DFT results

Task: estimate the r2SCAN on r2SCAN+rVV10 geometries result for a surface O atom (bonded to H and 3 La; 0.3 Å below the adsorbate-free surface's top heavy atom; one of 2 alike) beside reacted SiCl4 (split into Cl3Si (on O) and Cl (on La)) on hydroxylated hexagonal La2O3(0001), with 10.0 OH per nm² (coverage 0.83 per nm²) (remark: one of several forms of this termination; the surface is metastable, as it has a lower form; other products may be lower; a little less sure, as it converged slowly).
Answer: final-state Bader charge of O, including the core-hole charge -0.81 e

Q: What does r2SCAN on r2SCAN+rVV10 geometries give for a surface O atom (bonded to 2 Hf, and to Zn of the adsorbate; 0.7 Å below the adsorbate-free surface's top heavy atom; one of 2 alike) beside the adsorbed product of the step O-H* + ZnEt2 → O-ZnEt* + C2H6 on hydroxylated monoclinic HfO2(001) surface (7.6 bridging OH/nm²) (surface concentration Γ = 0.95 nm⁻²) (remark: the product may have lower forms)?
A: The net Bader charge of the oxygen atom in the ground state is -1.31 e, the final-state Bader charge of O, including the core-hole charge is -0.80 e and the initial-state ΔBE(O 1s) range across like atoms (max − min) is 0.19 eV.